1. wurtzite AlN with 2.08% Mg on the cation sublattice and 2.08% O on the anion sublattice, 0 GPa, one Al47MgN47O quasirandom supercell, spatially uniform +P to −P switching through P6_3/mmc: DFT (LDA) spontaneous polarisation along c, taken as half the switched charge 134.3 μC cm⁻²
2. B-doped wurtzite AlN with B on 16.7% of cation sites, Al40B8N48 SQS (one configuration), (0001) film strained biaxially by 0%, homogeneous +P to -P or reverse switching through the layered hexagonal structure: r²SCAN+rVV10 spontaneous polarisation along c, taken as half the switched charge 143.3 μC cm⁻², mean displacement of the anion sublattice relative to the cation sublattice 1.150 Å, path-averaged Z* per anion -2.97 e